DFT results

| Crystal | Space group | Case | Theory | Remark | Result |
|---|---|---|---|---|---|
| AgC₂S₂O₆F₆ | P1̄, no. 2 | sheet, 2 layers | LDA | - | work function φ 7.13 eV |
| HfTiV2Se8 | - | neutral Se vacancy (next to 2 Hf and 1 V) in a sheet, 36-atom cell, from the pure elements | BEEF-vdW | doubtful: it includes the strain energy of another functional's geometry | defect formation energy 1.71 eV |